Calculated properties

[DFT (PBEsol)] CoIn2 (space group Fddd, no. 70): shear modulus = 35 GPa, elastic modulus (E) = 94 GPa
[r2SCAN+U] BaMn2O4 (space group P21/m): shear modulus = 41 GPa, elastic modulus (E) = 108 GPa
[DFT (r2SCAN)] Sr3BiO6 (space group R-3): B_0 = 84 GPa
[DFT (r2SCAN)] GaHf3N (space group Cmcm, no. 63): volume = 16 A^3/atom